Computed values

r2SCAN predicts that tetragonal PtIr3Y2Ge4 [P-4m2] has a main component Vzz of the EFG tensor at Y of 4.42 ×10²¹ V/m² and an Y-site field-gradient asymmetry parameter of 0.15.
r2SCAN predicts that Rh5Cu5B2 [F-43m] has a main component Vzz of the EFG tensor at B of -0.69 ×10²¹ V/m², a B-site field-gradient asymmetry parameter of 0.00, a magnitude of the B quadrupole coupling constant of 0.676 MHz and a B NQR frequency ν_NQR (highest line) of 0.338 MHz.
r2SCAN+rVV10 predicts that FrAu2As [Cmcm] has a main component Vzz of the EFG tensor at Fr of 11.2 ×10²¹ V/m², a Fr-site field-gradient asymmetry parameter of 0.80, a main component Vzz of the EFG tensor at As of 3.80 ×10²¹ V/m², an As-site field-gradient asymmetry parameter of 0.04, a magnitude of the As quadrupole coupling constant of 28.6 MHz and an As NQR frequency ν_NQR (highest line) of 14.3 MHz.
r2SCAN+U+rVV10 predicts that monoclinic CoCu2AgF8 [C2] has a main component Vzz of the EFG tensor at Ag of 18.9 ×10²¹ V/m², an Ag-site field-gradient asymmetry parameter of 0.29, a main component Vzz of the EFG tensor at Co of -9.16 ×10²¹ V/m², a Co-site field-gradient asymmetry parameter of 0.09, a magnitude of the Co quadrupole coupling constant of 93.0 MHz and a Co NQR frequency ν_NQR (highest line) of 19.9 MHz.
r2SCAN predicts that Ca2NiCu3Sb4 [P-4m2] has a main component Vzz of the EFG tensor at Ca of 0.66 ×10²¹ V/m², a Ca-site field-gradient asymmetry parameter of 0.60, a magnitude of the Ca quadrupole coupling constant of 0.652 MHz, a Ca NQR frequency ν_NQR (highest line) of 0.134 MHz, a main component Vzz of the EFG tensor at Ni of 0.49 ×10²¹ V/m² and a Ni-site field-gradient asymmetry parameter of 0.00.
r2SCAN+rVV10 predicts that rhombohedral AlZnSrBa [R3m] has a main component Vzz of the EFG tensor at Ba of -4.18 ×10²¹ V/m², a Ba-site field-gradient asymmetry parameter of 0.00, a magnitude of the Ba quadrupole coupling constant of 23.8 MHz, a Ba NQR frequency ν_NQR (highest line) of 11.9 MHz, a main component Vzz of the EFG tensor at Sr of 1.60 ×10²¹ V/m² and a Sr-site field-gradient asymmetry parameter of 0.00.
r2SCAN+rVV10 predicts that hexagonal AuK4RbP2 [P63/mmc] has a main component Vzz of the EFG tensor at Rb of 4.70 ×10²¹ V/m², a Rb-site field-gradient asymmetry parameter of 0.00, a magnitude of the Rb quadrupole coupling constant of 15.2 MHz, a Rb NQR frequency ν_NQR (highest line) of 7.59 MHz, a main component Vzz of the EFG tensor at P of 2.66 ×10²¹ V/m² and a P-site field-gradient asymmetry parameter of 0.00.
r2SCAN gives monoclinic KC3O4N3 [C2/m] a main component Vzz of the EFG tensor at K of 1.82 ×10²¹ V/m², a K-site field-gradient asymmetry parameter of 0.34, a magnitude of the K quadrupole coupling constant of 2.66 MHz and a K NQR frequency ν_NQR (highest line) of 1.36 MHz.
r2SCAN gives LaCeO2Te [I4mm] a main component Vzz of the EFG tensor at La of 8.58 ×10²¹ V/m², a La-site field-gradient asymmetry parameter of 0.06, a magnitude of the La quadrupole coupling constant of 42.7 MHz, a La NQR frequency ν_NQR (highest line) of 9.15 MHz, a main component Vzz of the EFG tensor at O of -0.54 ×10²¹ V/m² and an O-site field-gradient asymmetry parameter of 0.86.
r2SCAN+rVV10 gives trigonal BiCaFrCl6 [P312] a main component Vzz of the EFG tensor at Bi of -0.177 ×10²¹ V/m², a Bi-site field-gradient asymmetry parameter of 0.00, a magnitude of the Bi quadrupole coupling constant of 1.80 MHz, a Bi NQR frequency ν_NQR (highest line) of 0.301 MHz, a main component Vzz of the EFG tensor at Cl of 8.12 ×10²¹ V/m² and a Cl-site field-gradient asymmetry parameter of 0.39.
r2SCAN+rVV10 predicts that monoclinic C14H10IN [Cc] has a main component Vzz of the EFG tensor at N of -7.97 ×10²¹ V/m², a N-site field-gradient asymmetry parameter of 0.08, a magnitude of the N quadrupole coupling constant of 3.94 MHz, a N NQR frequency ν_NQR (highest line) of 3.03 MHz, a main component Vzz of the EFG tensor at I of 118 ×10²¹ V/m² and an I-site field-gradient asymmetry parameter of 0.07.
r2SCAN gives monoclinic GaAgSr2N [P21/m] a main component Vzz of the EFG tensor at Ag of 11.0 ×10²¹ V/m², an Ag-site field-gradient asymmetry parameter of 0.30, a main component Vzz of the EFG tensor at Ga of -18.2 ×10²¹ V/m², a Ga-site field-gradient asymmetry parameter of 0.30, a magnitude of the Ga quadrupole coupling constant of 75.2 MHz and a Ga NQR frequency ν_NQR (highest line) of 38.2 MHz.
r2SCAN gives rhombohedral In4AgPd2Ba [R-3m] a main component Vzz of the EFG tensor at Ba of 0.98 ×10²¹ V/m², a Ba-site field-gradient asymmetry parameter of 0.00, a magnitude of the Ba quadrupole coupling constant of 5.59 MHz, a Ba NQR frequency ν_NQR (highest line) of 2.79 MHz, a main component Vzz of the EFG tensor at Pd of 1.13 ×10²¹ V/m² and a Pd-site field-gradient asymmetry parameter of 0.00.
r2SCAN gives trigonal Ga2Ir2ScLa [P-3m1] a main component Vzz of the EFG tensor at La of -12.6 ×10²¹ V/m², a La-site field-gradient asymmetry parameter of 0.00, a magnitude of the La quadrupole coupling constant of 62.5 MHz, a La NQR frequency ν_NQR (highest line) of 13.4 MHz, a main component Vzz of the EFG tensor at Sc of 0.19 ×10²¹ V/m² and a Sc-site field-gradient asymmetry parameter of 0.00.
r2SCAN predicts that tetragonal Sn4Ni [P4/mmm] has a main component Vzz of the EFG tensor at Ni of -0.93 ×10²¹ V/m², a Ni-site field-gradient asymmetry parameter of 0.00, a magnitude of the Ni quadrupole coupling constant of 3.66 MHz, a Ni NQR frequency ν_NQR (highest line) of 1.83 MHz, a main component Vzz of the EFG tensor at Sn of 7.15 ×10²¹ V/m² and a Sn-site field-gradient asymmetry parameter of 0.57.
r2SCAN gives trigonal SnInPdMg [P3m1] a main component Vzz of the EFG tensor at Mg of 1.93 ×10²¹ V/m², a Mg-site field-gradient asymmetry parameter of 0.00, a magnitude of the Mg quadrupole coupling constant of 9.30 MHz, a Mg NQR frequency ν_NQR (highest line) of 2.79 MHz, a main component Vzz of the EFG tensor at Pd of -1.72 ×10²¹ V/m² and a Pd-site field-gradient asymmetry parameter of 0.00.